Simulation summary

Calculations on Be3 N4 W1 [Pmn2₁] (temperature: 300) with Boltzmann equation in PET-MAD, on a structure that the potential relaxed and DFT didn't yield a mean lattice thermal conductivity at 300 K by the Boltzmann equation in a learned potential of 34.35 W/(m K), a lattice thermal conductivity in its best direction at 300 K by the Boltzmann equation in a learned potential of 38.61 W/(m K), a lattice thermal conductivity in its worst direction at 300 K by the Boltzmann equation in a learned potential of 30.96 W/(m K), a ratio of the best direction's lattice thermal conductivity to the worst's at 300 K by the Boltzmann equation in a learned potential of 1.25, a mean lattice thermal conductivity with one isotope of each element at 300 K by the Boltzmann equation in a learned potential of 35.40 W/(m K) and a mean width of the phonons, as a share of their frequency, at 300 K by the Boltzmann equation in a learned potential of 0.50 %. With Boltzmann equation in PET-MAD, on a structure that the potential relaxed and DFT didn't, we obtain for ZrO₂ (zirconium oxide) [P4₂/mnm] (temperature: 300) a mean lattice thermal conductivity at 300 K by the Boltzmann equation in a learned potential of 17.31 W/(m K), a lattice thermal conductivity in its best direction at 300 K by the Boltzmann equation in a learned potential of 21.39 W/(m K), a lattice thermal conductivity in its worst direction at 300 K by the Boltzmann equation in a learned potential of 15.27 W/(m K), a ratio of the best direction's lattice thermal conductivity to the worst's at 300 K by the Boltzmann equation in a learned potential of 1.40, a mean lattice thermal conductivity with one isotope of each element at 300 K by the Boltzmann equation in a learned potential of 17.57 W/(m K) and a mean width of the phonons, as a share of their frequency, at 300 K by the Boltzmann equation in a learned potential of 2.15 %. In the lab, ZrO2 (phase not stated) shows a thermal conductivity of 2.09 W/(m K) (ceramic, 293 K, 3-10% porosity). Calculations on Ag5 Cr1 Ga5 Mn4 Te15 [Cm] (temperature: 300) with Boltzmann equation in PET-OMat, on a structure that the potential relaxed and DFT didn't yield a mean lattice thermal conductivity at 300 K by the Boltzmann equation in a learned potential of 1.46 W/(m K), a mean lattice thermal conductivity with one isotope of each element at 300 K by the Boltzmann equation in a learned potential of 1.47 W/(m K), a mean width of the phonons, as a share of their frequency, at 300 K by the Boltzmann equation in a learned potential of 2.65 %, a share of the heat-carrying phonons' scattering that is by four-phonon collisions at 300 K by the Boltzmann equation in a learned potential of 23.3 % and a free path beyond which half of the heat is carried at 300 K by the Boltzmann equation in a learned potential of 46.5 nm. With Boltzmann equation in PET-MAD, on a structure that the potential relaxed and DFT didn't, we obtain for VO(AsO4) [P4/n] (temperature: 300) a mean lattice thermal conductivity at 300 K by the Boltzmann equation in a learned potential of 8.20 W/(m K), a lattice thermal conductivity in its best direction at 300 K by the Boltzmann equation in a learned potential of 10.80 W/(m K), a lattice thermal conductivity in its worst direction at 300 K by the Boltzmann equation in a learned potential of 2.99 W/(m K), a ratio of the best direction's lattice thermal conductivity to the worst's at 300 K by the Boltzmann equation in a learned potential of 3.61, a mean lattice thermal conductivity with one isotope of each element at 300 K by the Boltzmann equation in a learned potential of 8.25 W/(m K) and a mean width of the phonons, as a share of their frequency, at 300 K by the Boltzmann equation in a learned potential of 1.75 %. Calculations on Ba3 O14 V2 W1 Zn3 [P321] (temperature: 300) with Boltzmann equation in PET-MAD, on a structure that the potential relaxed and DFT didn't yield a mean lattice thermal conductivity at 300 K by the Boltzmann equation in a learned potential of 1.22 W/(m K), a lattice thermal conductivity in its best direction at 300 K by the Boltzmann equation in a learned potential of 1.75 W/(m K), a lattice thermal conductivity in its worst direction at 300 K by the Boltzmann equation in a learned potential of 0.96 W/(m K), a ratio of the best direction's lattice thermal conductivity to the worst's at 300 K by the Boltzmann equation in a learned potential of 1.83, a mean lattice thermal conductivity with one isotope of each element at 300 K by the Boltzmann equation in a learned potential of 1.24 W/(m K) and a mean width of the phonons, as a share of their frequency, at 300 K by the Boltzmann equation in a learned potential of 5.60 %. Calculations on Hf2 In1 K1 N4 [R3̄m] (temperature: 300) with Boltzmann equation in PET-MAD, on a structure that the potential relaxed and DFT didn't yield a mean lattice thermal conductivity at 300 K by the Boltzmann equation in a learned potential of 11.38 W/(m K), a lattice thermal conductivity in its best direction at 300 K by the Boltzmann equation in a learned potential of 15.36 W/(m K), a lattice thermal conductivity in its worst direction at 300 K by the Boltzmann equation in a learned potential of 3.41 W/(m K), a ratio of the best direction's lattice thermal conductivity to the worst's at 300 K by the Boltzmann equation in a learned potential of 4.51, a mean lattice thermal conductivity with one isotope of each element at 300 K by the Boltzmann equation in a learned potential of 11.57 W/(m K) and a mean width of the phonons, as a share of their frequency, at 300 K by the Boltzmann equation in a learned potential of 1.81 %. With Boltzmann equation in PET-MAD, on a structure that the potential relaxed and DFT didn't, we obtain for Be1 Hg2 Te3 [Cc] (temperature: 300) a mean lattice thermal conductivity at 300 K by the Boltzmann equation in a learned potential of 0.94 W/(m K), a mean lattice thermal conductivity with one isotope of each element at 300 K by the Boltzmann equation in a learned potential of 0.94 W/(m K), a mean width of the phonons, as a share of their frequency, at 300 K by the Boltzmann equation in a learned potential of 3.79 %, a share of the lattice thermal conductivity that is tunnelling between modes at 300 K by the Boltzmann equation in a learned potential of 9.90 %, a share of the heat-carrying phonons' scattering that is by four-phonon collisions at 300 K by the Boltzmann equation in a learned potential of 20.9 % and a free path beyond which half of the heat is carried at 300 K by the Boltzmann equation in a learned potential of 70.9 nm. With Boltzmann equation in PET-MAD, on a structure that the potential relaxed and DFT didn't, we obtain for Al1 Ga4 K1 P6 Sn1 [P3m1] (temperature: 300) a mean lattice thermal conductivity at 300 K by the Boltzmann equation in a learned potential of 13.07 W/(m K), a lattice thermal conductivity in its best direction at 300 K by the Boltzmann equation in a learned potential of 17.88 W/(m K), a lattice thermal conductivity in its worst direction at 300 K by the Boltzmann equation in a learned potential of 3.46 W/(m K), a ratio of the best direction's lattice thermal conductivity to the worst's at 300 K by the Boltzmann equation in a learned potential of 5.16, a mean lattice thermal conductivity with one isotope of each element at 300 K by the Boltzmann equation in a learned potential of 13.80 W/(m K) and a mean width of the phonons, as a share of their frequency, at 300 K by the Boltzmann equation in a learned potential of 0.60 %. Calculations on Cs1 K2 Se4 V1 [Pnma] (temperature: 300) with Boltzmann equation in PET-MAD, on a structure that the potential relaxed and DFT didn't yield a mean lattice thermal conductivity at 300 K by the Boltzmann equation in a learned potential of 0.32 W/(m K), a lattice thermal conductivity in its best direction at 300 K by the Boltzmann equation in a learned potential of 0.36 W/(m K), a lattice thermal conductivity in its worst direction at 300 K by the Boltzmann equation in a learned potential of 0.29 W/(m K), a ratio of the best direction's lattice thermal conductivity to the worst's at 300 K by the Boltzmann equation in a learned potential of 1.27, a mean lattice thermal conductivity with one isotope of each element at 300 K by the Boltzmann equation in a learned potential of 0.32 W/(m K) and a mean width of the phonons, as a share of their frequency, at 300 K by the Boltzmann equation in a learned potential of 7.07 %. Calculations on ZnNi17Se2O24 [R-3m] (temperature: 300) with Boltzmann equation in PET-OMat, on a structure that the potential relaxed and DFT didn't yield a mean lattice thermal conductivity at 300 K by the Boltzmann equation in a learned potential of 5.86 W/(m K), a lattice thermal conductivity in its best direction at 300 K by the Boltzmann equation in a learned potential of 6.98 W/(m K), a lattice thermal conductivity in its worst direction at 300 K by the Boltzmann equation in a learned potential of 3.61 W/(m K), a ratio of the best direction's lattice thermal conductivity to the worst's at 300 K by the Boltzmann equation in a learned potential of 1.94, a mean lattice thermal conductivity with one isotope of each element at 300 K by the Boltzmann equation in a learned potential of 5.98 W/(m K) and a mean width of the phonons, as a share of their frequency, at 300 K by the Boltzmann equation in a learned potential of 2.12 %. Calculations on Ba1 Br1 I2 Na1 [Pnma] (temperature: 300) with Boltzmann equation in PET-MAD, on a structure that the potential relaxed and DFT didn't yield a mean lattice thermal conductivity at 300 K by the Boltzmann equation in a learned potential of 0.55 W/(m K), a lattice thermal conductivity in its best direction at 300 K by the Boltzmann equation in a learned potential of 0.60 W/(m K), a lattice thermal conductivity in its worst direction at 300 K by the Boltzmann equation in a learned potential of 0.48 W/(m K), a ratio of the best direction's lattice thermal conductivity to the worst's at 300 K by the Boltzmann equation in a learned potential of 1.26, a mean lattice thermal conductivity with one isotope of each element at 300 K by the Boltzmann equation in a learned potential of 0.55 W/(m K) and a mean width of the phonons, as a share of their frequency, at 300 K by the Boltzmann equation in a learned potential of 4.70 %. Calculations on CdZnS2 [R3m] (temperature: 300) with Boltzmann equation in PET-MAD, on a structure that the potential relaxed and DFT didn't yield a mean lattice thermal conductivity at 300 K by the Boltzmann equation in a learned potential of 5.99 W/(m K), a lattice thermal conductivity in its best direction at 300 K by the Boltzmann equation in a learned potential of 6.85 W/(m K), a lattice thermal conductivity in its worst direction at 300 K by the Boltzmann equation in a learned potential of 4.28 W/(m K), a ratio of the best direction's lattice thermal conductivity to the worst's at 300 K by the Boltzmann equation in a learned potential of 1.60, a mean lattice thermal conductivity with one isotope of each element at 300 K by the Boltzmann equation in a learned potential of 6.20 W/(m K) and a mean width of the phonons, as a share of their frequency, at 300 K by the Boltzmann equation in a learned potential of 2.09 %. With Boltzmann equation in PET-MAD, on a structure that the potential relaxed and DFT didn't, we obtain for ZnGeN₂ (zinc germanium dinitride) [Pmc2₁] (temperature: 300) a mean lattice thermal conductivity at 300 K by the Boltzmann equation in a learned potential of 75.69 W/(m K), a lattice thermal conductivity in its best direction at 300 K by the Boltzmann equation in a learned potential of 83.15 W/(m K), a lattice thermal conductivity in its worst direction at 300 K by the Boltzmann equation in a learned potential of 67.31 W/(m K), a ratio of the best direction's lattice thermal conductivity to the worst's at 300 K by the Boltzmann equation in a learned potential of 1.24, a mean lattice thermal conductivity with one isotope of each element at 300 K by the Boltzmann equation in a learned potential of 84.85 W/(m K) and a mean width of the phonons, as a share of their frequency, at 300 K by the Boltzmann equation in a learned potential of 0.58 %. With Boltzmann equation in PET-MAD, on a structure that the potential relaxed and DFT didn't, we obtain for Hf2 Hg1 O12 Sr3 Zr2 [P1] (temperature: 300) a mean lattice thermal conductivity at 300 K by the Boltzmann equation in a learned potential of 1.97 W/(m K), a lattice thermal conductivity in its best direction at 300 K by the Boltzmann equation in a learned potential of 2.11 W/(m K), a lattice thermal conductivity in its worst direction at 300 K by the Boltzmann equation in a learned potential of 1.80 W/(m K), a ratio of the best direction's lattice thermal conductivity to the worst's at 300 K by the Boltzmann equation in a learned potential of 1.17, a mean lattice thermal conductivity with one isotope of each element at 300 K by the Boltzmann equation in a learned potential of 1.97 W/(m K) and a mean width of the phonons, as a share of their frequency, at 300 K by the Boltzmann equation in a learned potential of 3.24 %. Calculations on Ag3 Na1 O6 Si2 [Pca2₁] (temperature: 300) with Boltzmann equation in PET-MAD, on a structure that the potential relaxed and DFT didn't yield a mean lattice thermal conductivity at 300 K by the Boltzmann equation in a learned potential of 0.98 W/(m K), a lattice thermal conductivity in its best direction at 300 K by the Boltzmann equation in a learned potential of 1.45 W/(m K), a lattice thermal conductivity in its worst direction at 300 K by the Boltzmann equation in a learned potential of 0.71 W/(m K), a ratio of the best direction's lattice thermal conductivity to the worst's at 300 K by the Boltzmann equation in a learned potential of 2.04, a mean lattice thermal conductivity with one isotope of each element at 300 K by the Boltzmann equation in a learned potential of 0.99 W/(m K) and a mean width of the phonons, as a share of their frequency, at 300 K by the Boltzmann equation in a learned potential of 5.48 %. Calculations on Ge1 Na1 O4 Rh1 [P2₁/m] (temperature: 300) with Boltzmann equation in PET-MAD, on a structure that the potential relaxed and DFT didn't yield a mean lattice thermal conductivity at 300 K by the Boltzmann equation in a learned potential of 11.11 W/(m K), a lattice thermal conductivity in its best direction at 300 K by the Boltzmann equation in a learned potential of 17.76 W/(m K), a lattice thermal conductivity in its worst direction at 300 K by the Boltzmann equation in a learned potential of 2.61 W/(m K), a ratio of the best direction's lattice thermal conductivity to the worst's at 300 K by the Boltzmann equation in a learned potential of 6.82, a mean lattice thermal conductivity with one isotope of each element at 300 K by the Boltzmann equation in a learned potential of 11.26 W/(m K) and a mean width of the phonons, as a share of their frequency, at 300 K by the Boltzmann equation in a learned potential of 1.65 %. With Boltzmann equation in PET-MAD, on a structure that the potential relaxed and DFT didn't, we obtain for Bi1 Hf1 In1 Ni2 Zr1 [R3m] (temperature: 300) a mean lattice thermal conductivity at 300 K by the Boltzmann equation in a learned potential of 8.44 W/(m K), a lattice thermal conductivity in its best direction at 300 K by the Boltzmann equation in a learned potential of 8.65 W/(m K), a lattice thermal conductivity in its worst direction at 300 K by the Boltzmann equation in a learned potential of 8.01 W/(m K), a ratio of the best direction's lattice thermal conductivity to the worst's at 300 K by the Boltzmann equation in a learned potential of 1.08, a mean lattice thermal conductivity with one isotope of each element at 300 K by the Boltzmann equation in a learned potential of 8.52 W/(m K) and a mean width of the phonons, as a share of their frequency, at 300 K by the Boltzmann equation in a learned potential of 0.80 %. Calculations on Mo2 Na1 O4 Rb1 [R3̄m] (temperature: 300) with Boltzmann equation in PET-OMat, on a structure that the potential relaxed and DFT didn't yield a mean lattice thermal conductivity at 300 K by the Boltzmann equation in a learned potential of 10.31 W/(m K), a lattice thermal conductivity in its best direction at 300 K by the Boltzmann equation in a learned potential of 14.23 W/(m K), a lattice thermal conductivity in its worst direction at 300 K by the Boltzmann equation in a learned potential of 2.48 W/(m K), a ratio of the best direction's lattice thermal conductivity to the worst's at 300 K by the Boltzmann equation in a learned potential of 5.75, a mean lattice thermal conductivity with one isotope of each element at 300 K by the Boltzmann equation in a learned potential of 10.78 W/(m K) and a mean width of the phonons, as a share of their frequency, at 300 K by the Boltzmann equation in a learned potential of 1.93 %. Calculations on ZnO (zinc(II) oxide) [P4₂/mnm] (temperature: 300) with Boltzmann equation in PET-MAD, on a structure that the potential relaxed and DFT didn't yield a mean lattice thermal conductivity at 300 K by the Boltzmann equation in a learned potential of 28.46 W/(m K), a lattice thermal conductivity in its best direction at 300 K by the Boltzmann equation in a learned potential of 33.30 W/(m K), a lattice thermal conductivity in its worst direction at 300 K by the Boltzmann equation in a learned potential of 26.05 W/(m K), a ratio of the best direction's lattice thermal conductivity to the worst's at 300 K by the Boltzmann equation in a learned potential of 1.28, a mean lattice thermal conductivity with one isotope of each element at 300 K by the Boltzmann equation in a learned potential of 30.57 W/(m K) and a mean width of the phonons, as a share of their frequency, at 300 K by the Boltzmann equation in a learned potential of 1.40 %. In the lab, ZnO (wurtzite, P63mc) shows a thermal conductivity of 0.54 W/(cm K) (300 K). With Boltzmann equation in PET-MAD, on a structure that the potential relaxed and DFT didn't, we obtain for Ge1 Li2 O6 Te1 [R3] (temperature: 300, grain: 20) a mean lattice thermal conductivity at 300 K by the Boltzmann equation in a learned potential of 13.44 W/(m K), a lattice thermal conductivity in its best direction at 300 K by the Boltzmann equation in a learned potential of 15.27 W/(m K), a lattice thermal conductivity in its worst direction at 300 K by the Boltzmann equation in a learned potential of 12.53 W/(m K), a ratio of the best direction's lattice thermal conductivity to the worst's at 300 K by the Boltzmann equation in a learned potential of 1.22, a mean lattice thermal conductivity with one isotope of each element at 300 K by the Boltzmann equation in a learned potential of 13.75 W/(m K) and a mean width of the phonons, as a share of their frequency, at 300 K by the Boltzmann equation in a learned potential of 1.22 %. With Boltzmann equation in PET-MAD, on a structure that the potential relaxed and DFT didn't, we obtain for Be2 Mg2 O9 Ta2 [P3̄c1] (temperature: 300) a mean lattice thermal conductivity at 300 K by the Boltzmann equation in a learned potential of 5.12 W/(m K), a mean lattice thermal conductivity with one isotope of each element at 300 K by the Boltzmann equation in a learned potential of 5.27 W/(m K), a mean width of the phonons, as a share of their frequency, at 300 K by the Boltzmann equation in a learned potential of 1.88 %, a share of the lattice thermal conductivity that is tunnelling between modes at 300 K by the Boltzmann equation in a learned potential of 11.84 %, a share of the heat-carrying phonons' scattering that is by four-phonon collisions at 300 K by the Boltzmann equation in a learned potential of 7.3 % and a free path beyond which half of the heat is carried at 300 K by the Boltzmann equation in a learned potential of 26.6 nm. Calculations on ordered Ge₂.₅Si₃.₅As [P3m1] (temperature: 300) with Boltzmann equation in PET-MAD, on a structure that the potential relaxed and DFT didn't yield a mean lattice thermal conductivity at 300 K by the Boltzmann equation in a learned potential of 46.57 W/(m K), a lattice thermal conductivity in its best direction at 300 K by the Boltzmann equation in a learned potential of 67.09 W/(m K), a lattice thermal conductivity in its worst direction at 300 K by the Boltzmann equation in a learned potential of 5.52 W/(m K), a ratio of the best direction's lattice thermal conductivity to the worst's at 300 K by the Boltzmann equation in a learned potential of 12.15, a mean lattice thermal conductivity with one isotope of each element at 300 K by the Boltzmann equation in a learned potential of 54.81 W/(m K) and a mean width of the phonons, as a share of their frequency, at 300 K by the Boltzmann equation in a learned potential of 0.27 %. Calculations on Ni1 O7 Si2 Ti1 [P2₁] (temperature: 300) with Boltzmann equation in PET-OMat, on a structure that the potential relaxed and DFT didn't yield a mean lattice thermal conductivity at 300 K by the Boltzmann equation in a learned potential of 3.88 W/(m K), a lattice thermal conductivity in its best direction at 300 K by the Boltzmann equation in a learned potential of 4.32 W/(m K), a lattice thermal conductivity in its worst direction at 300 K by the Boltzmann equation in a learned potential of 3.26 W/(m K), a ratio of the best direction's lattice thermal conductivity to the worst's at 300 K by the Boltzmann equation in a learned potential of 1.32, a mean lattice thermal conductivity with one isotope of each element at 300 K by the Boltzmann equation in a learned potential of 3.90 W/(m K) and a mean width of the phonons, as a share of their frequency, at 300 K by the Boltzmann equation in a learned potential of 2.24 %. With Boltzmann equation in PET-MAD, on a structure that the potential relaxed and DFT didn't, we obtain for Ge2 O6 Pd1 [P3̄1m] (temperature: 300) a mean lattice thermal conductivity at 300 K by the Boltzmann equation in a learned potential of 33.24 W/(m K), a lattice thermal conductivity in its best direction at 300 K by the Boltzmann equation in a learned potential of 34.02 W/(m K), a lattice thermal conductivity in its worst direction at 300 K by the Boltzmann equation in a learned potential of 32.84 W/(m K), a ratio of the best direction's lattice thermal conductivity to the worst's at 300 K by the Boltzmann equation in a learned potential of 1.04, a mean lattice thermal conductivity with one isotope of each element at 300 K by the Boltzmann equation in a learned potential of 34.90 W/(m K) and a mean width of the phonons, as a share of their frequency, at 300 K by the Boltzmann equation in a learned potential of 0.81 %.